[r2SCAN] alpha-titanium aluminium carbide 312, under biaxial strain of -3% in the (11-20) plane, other dimensions fixed: density of states within about 0.4 eV of the Fermi energy = 0.281 states/eV per atom, E_strain = 32.18 meV per atom, mean biaxial stress (tension positive) = -14.53 GPa
[PBEsol] nickel(III) phosphate (NiPO₄) (I4₁/a), under 6 GPa pressure: density of states within about 0.4 eV of the Fermi energy = 0.660 states/eV per atom, spin polarisation near the Fermi level = -55.55 %, largest single-site spin moment (m_max) = 1.738 μ_B
[rev-vdW-DF2] Hf₃NbO₈ (P-4m2), (001)-plane biaxial strain: -2.25% (remark: doubtful: the average over energy may be far from the value at the Fermi level itself, and can even change the other way): density of states within about 0.4 eV of the Fermi energy = 0.327 states/eV per atom
[r2SCAN] W₂Ir₆SiGe₃ (I4mm): density of states within about 0.4 eV of the Fermi energy = 0.476 states/eV per atom
[LDA] Co2PtAl4 (R3m), R3m order with 75% unlike pairs: density of states within about 0.4 eV of the Fermi energy = 0.453 states/eV per atom
[BEEF-vdW] BaNi₂Zn₃ (Cmcm), shear strain of +3.38% between the [001] and [010] directions: density of states within about 0.4 eV of the Fermi energy = 0.578 states/eV per atom
[WC] HgInGa₄Se₈ (P-42m), under biaxial strain of +1% in the (001) plane, other dimensions fixed: density of states within about 0.4 eV of the Fermi energy = 0.250 states/eV per atom
[PBEsol] Au5InF8 (R-3m): density of states within about 0.4 eV of the Fermi energy = 0.689 states/eV per atom